At the rev-vdW-DF2//r2SCAN+rVV10 level, the reaction [C5H7O2]* + Mo(MeCp)(CO)2(NO) → [C5H7O2]Mo(MeCp)(CO)(NO)* + CO (Mo(MeCp)(CO)2(NO) = dicarbonyl(methylcyclopentadienyl)(nitrosyl)molybdenum) at a full inhibitor layer of acetylacetone (enol) (bound by Hacac + NH2* → C5H7O2* + NH3; 3.4 per nm²) on a-Si<sub>3</sub>N<sub>4</sub> with 4.3 NH<sub>2</sub>/nm² and 4.3 NH/nm² (cell footprint 1.16 nm²) (remark: not checked against measurements; its edge-sharing tetrahedra may be unusually reactive; one patch of a glass that a learned potential made; the slab has a lower form) shows a ΔE, separated reactants → adsorbed products of 0.55 eV and a net reaction energy with reactants and products at infinite separation of 0.67 eV. According to r2SCAN-D4//ωB97X-D3(BJ), the Br⁻ + Pt(CO)<sub>2</sub>⁺ ion-pair channel of gas-phase PtBr(CO)<sub>2</sub> under electron impact (remark: not checked against measurements) has a thermodynamic threshold (T = 0 K) of 7.84 eV. According to RPBE, Pt migration by the vacancy mechanism in Mo (space group Im-3m) (path: the lowest for long-range travel, on Mo's site, paired with a vacancy of Mo) (remark: a rival form or path lies close; the same calculation in PBEsol missed its lab check) has a lowest principal value of the elastic dipole difference, saddle point minus orientation-averaged ground state (positive = expansive) of -3.2 eV, an intermediate principal component of the activation elastic dipole, saddle point minus orientation-averaged ground state (positive if it expands the crystal) of 0.9 eV and a largest principal value of the saddle-point elastic dipole tensor relative to the orientationally averaged ground-state dipole tensor (positive for lattice expansion) of 4.7 eV. At the transition-state theory with Eckart tunneling on r2SCAN-D4//ωB97X-D3(BJ) level, the gas-phase reaction CoCp(CO) + SiH3OH → CoH(OSiH3)Cp(CO) (second reactant: a molecular model of a lone silanol, in its smallest model; surface modeled: silica) (remark: not checked against measurements; needs a change of spin, so may be far slower) shows a log10 of the high-pressure-limit rate constant (cm³ molecule⁻¹ s⁻¹) for the singlet pathway at 100 °C of -20.9, a log10 of the high-pressure-limit rate constant (cm³ molecule⁻¹ s⁻¹) for the singlet pathway at 200 °C of -19.9, a log10 of the high-pressure-limit rate constant (cm³ molecule⁻¹ s⁻¹) for the singlet pathway at 300 °C of -19.1 and a log10 of the high-pressure-limit rate constant (cm³ molecule⁻¹ s⁻¹) for the singlet pathway at 400 °C of -18.6. At the RPBE//rev-vdW-DF2 level, the reaction CH<sub>3</sub>C(C)C(CH<sub>3</sub>)CO* + O* → CH<sub>2</sub>C(C)C(CH<sub>3</sub>)CO* + OH* on the Ru(10-15) surface (remark: not checked against measurements) shows an energy of reaction with all species adsorbed separately of -0.10 eV. At the a collision-limit estimate on CCSD(T)//PBE0-D3(BJ) level, the gas-phase reaction WCl5(NH2) → WCl5 + NH2 (remark: not checked against measurements; spin-orbit coupling is treated only roughly) shows a log10(k∞,max/s⁻¹) at 200 °C of -6.2, a log10(k∞,max/s⁻¹) at 300 °C of -2.0 and a log10(k∞,max/s⁻¹) at 400 °C of 1.0. According to PBEsol ΔSCF on r2SCAN+rVV10 geometries, a Si atom (in SiH2; bonded to 2 H, and to 2 O of the surface) of the adsorbed product of the step O-H* + O-SiH2I* → (O)2SiH2* + HI (earlier: SiH2I2 binds at O-H and loses I as HI) on a-SiO<sub>2</sub> functionalized with OH at 4.1 groups/nm² (coverage 0.69 × 10¹⁴ cm⁻²) (remark: its lab check passed, but had no case like this; one small patch, and a learned potential made the glass; the surface is metastable, as it has a lower form; the product may have lower forms) has a BE(Si 2p3/2) relative to E<sub>vac</sub> of the surface prior to adsorption (single-line experimental calibration) of 108.06 eV and a ΔBE(Si 2p3/2) vs. the substrate peak of -0.53 eV. At the r²SCAN level, ZnO (P63mc) at a doping level of 2.6×10²¹ cm⁻³ (6.25% substitution of O by I) (periodically repeated neutral dopants, lattice constants fixed at the undoped r2SCAN values, no SOC) (remark: the same calculation in HSE06 missed its lab check) shows an electron optical effective mass of 0.604 m₀ and a bare plasma energy of 2.46 eV. According to HISS, V_O + F near the interface of a-HfO<sub>2</sub> on a-InGaZn<sub>4</sub>O<sub>7</sub> (at a depth of 5.4 Å in amorphous HfO<sub>2</sub> from interface 1) (remark: one site in one model; not checked against measurements) has an E<sub>bind</sub> of F (isolated-atom reference, positive = stable against loss of the atom), same charge +1 with and without the atom of 7.33 eV. At the r²SCAN level, an O atom (neighbours Ga at 1.85 Å (which has 3 O), In at 2.07 Å (6 O), In at 2.08 Å (5 O); 2.69 Å from the defect) at an O vacancy holding one H (charge +1; as H on metal; the missing O was bonded to 2 Ga and 1 Zn; nearest metals Ga at 1.8 Å, Zn at 2.0 Å, Ga at 2.8 Å, In at 2.9 Å and In at 3.4 Å) in a-InGaZnO<sub>4</sub> (remark: not checked against measurements; a learned potential made the glass; includes a lasting rearrangement of the glass; without the cell's charged background, about 0.2 eV higher per unit of positive charge; with the core hole its sign may differ) shows an initial-state O 1s core-level shift (CLS) from the mean O binding energy in the defect-free film of 0.27 eV and an O 1s binding energy shift without final-state effects, relative to the same atom in the absence of the defect of 0.15 eV. According to CCSD(T)//ωB97X-D3(BJ), the gas-phase ion-pair formation e⁻ + Hf(OMe) → Hf⁺ + OCH3⁻ + e⁻ (remark: not checked against measurements; an atom's spin-orbit lowering may be too small) has a thermodynamic threshold (T = 0 K) of 10.22 eV. According to r2SCAN+rVV10, HfI4 adsorbed on hydroxylated anatase TiO2(001), with 4.7 terminal OH per nm² (coverage 0.78 per nm², intact) (remark: the real surface's reconstruction is left out) has a slab deformation energy of 3.52 eV, an adsorbate preparation energy of 2.48 eV, an adsorbate-surface interaction energy E<sub>int</sub> at the adsorbed geometry of -7.60 eV, a nonlocal vdW term of the adsorption energy of -0.86 eV, a ΔZPVE upon adsorption of 0.02 eV and a highest harmonic vibrational frequency of the adsorbate of 182 cm-1. At the HISS level, As on Ga's site in zinc-blende GaAs (space group F-43m) (net spin 1 μB at charge +1 and 0 μB at charge 0) (remark: this level is far from its measurements; such values missed their lab check) shows a relaxation energy in charge state +1, from the equilibrium geometry of charge state 0 of 0.13 eV, a S (q = +1, from the q = 0 geometry) of 6.2, an effective phonon energy at charge +1, +1/0 configuration coordinate of 19 meV, a relaxation energy in charge state 0, from the equilibrium geometry of charge state +1 of 0.13 eV, a S (q = 0, from the q = +1 geometry) of 6.3 and an effective phonon energy at charge 0, +1/0 configuration coordinate of 20 meV. At the PBEsol ΔSCF on r2SCAN+rVV10 geometries level, an Al atom (in AlCl2; bonded to 2 Cl, and to 2 Si of the surface) of reacted AlMeCl2 (split into AlCl2 (on Ni and Si) and CH3 (on Si)) on bare (010) surface of NiSi (space group Pnma, b < a and b < c) (coverage 0.89 × 10¹⁴ cm⁻²) (remark: not checked against measurements; the thin slab distorts; the surface is metastable, as it has a lower form; other products may be lower) shows a core-level Al 2p3/2 binding-energy shift (relative to Al bonded to C and 2 Cl in gaseous AlMeCl2, after adding the adsorbate-free surface's work function) of -3.60 eV. According to r2SCAN+rVV10, Ir adatom on freestanding perfect graphene, biaxially stretched by 6% (in its adsorbed configuration) (remark: this method missed its lab check) has a distance from the sheet's mid-plane of 1.95 Å. At the PBEsol ΔSCF on HSE06 geometries level, an O atom (bonded to 1 H at 0.96 Å, 1 Si at 1.67 Å and 1 Hf at 2.23 Å; bonded to the added H; 1.6 Å into the amorphous SiO2 from the interface) at interstitial H (charge +1; 2.1 Å into the amorphous SiO2 from the interface) in a stack of amorphous SiO<sub>2</sub> with an amorphous HfO<sub>2</sub> overlayer (remark: atoms' shifts narrowly missed their lab check; one small model of the interface) shows a ΔE<sub>B</sub>^final(O 1s), screening term only, vs. the same atom without the defect of 0.82 eV. According to ωB97M-V//ωB97X-D3(BJ), the gas-phase dissociation RhCp(CO)(py)⁺ → RhCp(py)⁺ (rearranged) + CO (py: pyridine) (remark: not checked against measurements) has a dissociation energy (T = 0 K) of 1.53 eV. At the r²SCAN level, N<sub>O</sub>-Ge<sub>Y</sub> in C-type yttrium oxide (charge +4, C1 symmetry, local vibrational mode: the highest of 4 found about its light atoms) (remark: its lab check passed, but had no case like this) shows a ν<sub>harm</sub>(¹⁵N) − ν<sub>harm</sub>(¹⁴N) for isotopic substitution of the defect N of -19.8 cm-1. At the LDA level, a 5-layer MoSe<sub>2</sub> slab with the stacking sequence AbA-BcB-CaC-AbA-BcB (site order: bottom to top, uppercase = anion) (remark: not checked against measurements) shows a van der Waals gap between the facing atomic planes of layers 1 and 2 from the bottom of 3.039 Å, a van der Waals gap between the facing atomic planes of layers 2 and 3 from the bottom of 3.047 Å, a van der Waals gap between the facing atomic planes of layers 3 and 4 from the bottom of 3.046 Å and a van der Waals gap between the facing atomic planes of layers 4 and 5 from the bottom of 3.039 Å. At the r²SCAN level, wurtzite AlN with La on 33.3% of the cation sites ((0001) film at 0% biaxial strain, one quasi-random Al32La16N48 cell, single domain) (remark: the same calculation in r2SCAN+rVV10 missed its lab check) shows a d<sub>33</sub>,f along the film normal of 4.61 pm/V. At the scalar-relativistic MP2 level, an isolated neutral Cu–Xe atom pair (lowest electronic state found, head-on collision, vs. center-of-mass energy) (remark: not checked against measurements) shows a turning-point distance for a collision energy of 1 eV of 2.099 Å, a turning-point distance for a collision energy of 3 eV of 1.882 Å, a turning-point distance for a collision energy of 10 eV of 1.629 Å, a turning-point distance for a collision energy of 30 eV of 1.381 Å and a turning-point distance for a collision energy of 100 eV of 1.107 Å. At the HSE06 on r2SCAN geometries level, a hydroxyl's H at an O vacancy holding two H (charge +2) in a-In<sub>2</sub>O<sub>3</sub> (remark: such values missed their lab check, which had only other elements; a learned potential made the glass) shows a mean magnitude of the ²H quadrupolar coupling constant C_Q over 4 sites of 0.275 MHz, a ²H quadrupole coupling e²qQ/h (C_Q), smallest magnitude among 4 sites of 0.259 MHz, a maximum magnitude of the ²H quadrupolar coupling constant C_Q over 4 sites of 0.289 MHz and a 1σ spread in the magnitude of C_Q(²H) across 4 sites of 0.015 MHz. At the PBE0-D3(BJ)//ωB97X-D3(BJ) level, gas-phase dissociative attachment (e + Pd(O<sub>2</sub>CH)<sub>2</sub> → O<sub>2</sub>CH⁻ + Pd(O<sub>2</sub>CH)) (remark: not checked against measurements) shows a thermodynamic threshold (T = 0 K) of -0.10 eV. According to optB86b-vdW on r2SCAN geometries, Ag<sub>C</sub> in tantalum carbide (TaC) (space group Fm-3m) (chemical potentials bounded by the elemental phases or spontaneous vacancy formation, competing compounds not considered) (remark: not checked against measurements) has a solution energy of Ag under Ta-rich conditions, relative to bulk Ag of 5.20 eV and a solution energy of Ag under C-rich conditions, relative to bulk Ag of 5.80 eV. According to B3LYP-D4/C-PCM, the sixth transition state in the aqueous cleavage of the Si-N bond of Si(NH2)3-N(SiH3)2 (a cluster model of silicon nitride) by HF with acetic acid (3 further explicit waters, etchant at 1 mol/L, its parts already together, associative path; at this point: Si-N breaks) has a silicon–nitrogen separation along the bond to the leaving group of 2.474 Å and a modulus of the imaginary frequency ω<sub>i</sub> of 102 cm-1. At the LAK on r2SCAN geometries level, an O atom (bonded to 1 Ga and 2 Zn; to 1 Ga and 3 Zn without the defect; 2.64 Å from the defect) at an O vacancy (charge +2; the missing O was bonded to 1 Ga and 3 Zn; nearest metals Zn at 2.3 Å, Zn at 2.4 Å, Ga at 2.7 Å, Zn at 2.7 Å and Zn at 3.2 Å) in non-crystalline Ga-Zn oxide of metal composition Ga:Zn = 1:5 (remark: such values missed their lab check; a learned potential made the glass) shows a ¹⁷O C_Q of 4.89 MHz. At the PBE0-D3(BJ)//ωB97X-D3(BJ) level, gaseous HfI(NMe2)3 (name: tris(dimethylamido)iodohafnium) (remark: not checked against measurements; the ion is at best metastable; a dipole-bound anion wouldn't show in this basis) shows an adiabatic electron affinity of -0.19 eV. At the rev-vdW-DF2 level, breakdown of CH<sub>3</sub>C already adsorbed on rhodium (111) into CH<sub>3</sub>* and adsorbed C shows a breaking C–C bond length in the transition state of 2.07 Å, a modulus of the imaginary harmonic frequency of the transition structure on a rigid slab of 385 cm-1, a net charge on the adsorbate at the saddle point (Bader partitioning) of -0.32 e and a ZPVE correction to the forward barrier height of -0.07 eV. According to HSE06, wurtzite GaN co-doped with Zn (16.7% of cation sites) and Ge (16.7% of cation sites) (0 GPa, Ga<sub>32</sub>Zn<sub>8</sub>Ge<sub>8</sub>N<sub>48</sub> quasirandom supercell, single configuration) (remark: not checked against measurements) has an electromechanical coupling factor kt² of 1.3 %. At the r2SCAN+rVV10 on rescaled rev-vdW-DF2 geometries level, the Ni_Co defect 2.1 Å beneath the Al/Co-terminated (110) surface of CoAl (remark: the same calculation in rev-vdW-DF2 missed its lab check on pure metals; the slab may have a lower magnetic state) shows a substitution energy (Ni taken from ferromagnetic solid Ni, Co returned to ferromagnetic solid Co) of -0.33 eV and a segregation energy relative to the equivalent site 4.1 Å below the surface (negative if this site is favored) of -0.21 eV. At the HSE06 level, interstitial C in monoclinic HfO2 (space group P21/c) (in its lowest form at each charge) (remark: not checked against measurements) shows a ΔE^f (q = +4, E<sub>F</sub> = E<sub>v</sub>, hydrostatic, ΔV/V<sub>0</sub> = -1.5%) of 26 meV, a ΔE^f (q = +4, E<sub>F</sub> = E<sub>v</sub>, hydrostatic, ΔV/V<sub>0</sub> = +1.5%) of -116 meV, a strain-induced shift in formation energy under -2% in-plane biaxial strain on (001), q = +4, E<sub>F</sub> = E<sub>VBM</sub> of 20 meV, a strain-induced shift in formation energy under +2% in-plane biaxial strain on (001), q = +4, E<sub>F</sub> = E<sub>VBM</sub> of -307 meV, a change in defect formation energy at -1% strain under uniaxial stress along [100], charge state +4, Fermi level at the VBM of -159 meV and a change in defect formation energy at +1% strain under uniaxial stress along [100], charge state +4, Fermi level at the VBM of 131 meV. According to r²SCAN, HfO<sub>2</sub>:Gd (Pca2₁, 12.5% cation-site substitution, 3.12% of O sites vacant for charge balance) (cell relaxed to zero stress, single Hf<sub>28</sub>Gd<sub>4</sub>O<sub>62</sub> SQS, all units switched together through Pbcm, oxygen penetrating the cation planes) (remark: the same calculation in r2SCAN+rVV10 missed its lab check; real films switch at far lower fields) has an intrinsic switching field from the maximum slope of the energy path, forward of 22.7 MV/cm and a backward intrinsic coercive field (maximum-slope estimate from the switching path) of 31.0 MV/cm.